DFT results

Calculations on an O atom (neighbours Ga at 1.81 Å (which has 4 O), Zn at 1.88 Å (4 O), In at 2.10 Å (5 O); 3.72 Å from the defect) at an O vacancy holding one H (charge -1; as H on metal; the missing O was bonded to 2 In and 1 Zn; nearest metals Zn at 1.4 Å, Ga at 1.5 Å, In at 2.4 Å, Zn at 2.9 Å and Zn at 3.5 Å) in melt-quenched amorphous InGaZnO4 (quench rate 3 K/ps) with LAK ΔSCF on r²SCAN geometries (remark: not checked against measurements; a learned potential made the glass; metals trap two of the electrons, and in HSE06 such forms are almost never as stable as charge +1; without the cell's charged background, about 0.2 eV higher per unit of positive charge) yield an O 1s chemical shift in binding energy, referenced to the average of all O sites in the defect-free film of -0.58 eV.